First-principles data

crystal  theory  remark  result
Se on S's site beside a vacancy of S across the layer in free-standing monolayer 2H-WS2  HSE06  not checked against measurements  formation energy when neutral (from solid Se and α-S) 3.52 eV
Ca_W point defect in suspended monolayer 2H-WSe2  rev-vdW-DF2  a lower bound, as the guest's own compounds aren't counted; not checked against measurements  formation energy when neutral (W-rich, with Ca from fcc Ca) 1.55 eV; formation energy when neutral (Se-rich, with Ca from fcc Ca) 0.07 eV